Computed values

HSE06 on r2SCAN geometries gives an O atom (bonded to 3 In and 1 Zn at 2.05 to 2.28 Å) in amorphous In-Zn oxide (In:Zn = 1:1) (defect-free, quenched sample 4) (remark: such values missed their lab check; a learned potential made the glass) a quadrupole coupling C_Q of ¹⁷O of -1.44 MHz. RPBE//rev-vdW-DF2 predicts that the dissociation of an adsorbed C6 chain into CCCC* and C2* on the Si-terminated Mo3Si(110) surface (chain-C6: a chain of bare carbon atoms) has an activation barrier from the adsorbed reactant of 1.03 eV. r2SCAN+rVV10 predicts that Gd-doped antipolar orthorhombic Pbca HfO2 with 12.5% Gd on the cation sites and 3.12% charge-compensating O vacancies on the O sites (0 GPa, Hf28Gd4O62 quasirandom supercell, single configuration) has an effective coordination number of Gd of 6.7, a mean bond length of Gd of 2.314 Å, an effective coordination number of Hf of 6.6, a mean bond length of Hf of 2.127 Å, an effective coordination number of O of 3.4 and a mean bond length of O of 2.139 Å. r2SCAN + T-matrix and Boltzmann transport gives a Gd-on-Si substitution in 4H-SiC (1×10²⁰ cm⁻³ defects of charge -1 on quasi-cubic Si sites of the 4H lattice, mean over crystal directions, ignoring scattering by free carriers) (remark: this method missed its lab check on dopants that give free carriers) a lattice thermal conductivity at 300 K (with only the defect's mass change) of 151 W/(m K). RPBE//rev-vdW-DF2 gives the reaction CF3CO* → CF3* + CO* on Rh(111) precovered with 4.0 I per nm² (1.01 nm² cell) (remark: not checked against measurements) a reaction energy (each species adsorbed separately) of -0.79 eV. r2SCAN+rVV10 gives (cyclopentadienyl)tris(dimethylamido)hafnium adsorbed on a full inhibitor layer of butyltrihydroxysilane (bound by Si(nBu)(OH)3 + H* → SiC4H11O2* + H2O; 2.8 per nm²), less one molecule per cell, on OH-terminated amorphous SiO2 (4.1 OH nm⁻²) (surface cell area 1.45 nm²) (remark: a better pose may have been missed; one patch of a glass that a learned potential made; the slab has a lower form) a shortest distance from the molecule's H to an inhibitor's O of 2.35 Å, a height of the precursor's Hf above the undisturbed layer's top heavy atom of -0.2 Å and a net Bader charge of the adsorbed molecule of 0.03 e. ωB97X-D3(BJ) predicts that the prereaction complex for gas-phase formation of NiH(NH2)(CO)3 from Ni(CO)3 and NH3 by oxidative addition (OA) (spin singlet) has an entropy at 298 K and 1 bar relative to the separated reactants of -135.2 J/(mol K) and a total Hirshfeld charge on the first reactant's atoms of -0.23 e. PBE0-D3(BJ) predicts that gaseous Mo(O)HCl2 has a Mo-O distance (centre to ligand) of 1.640 Å, a Mo-H distance (centre to ligand) of 1.664 Å, a Mo-Cl distance (centre to ligand) of 2.252 Å, an intrinsic atomic orbital charge on the central Mo of 1.23 e and a Bader charge on the central Mo of 2.02 e.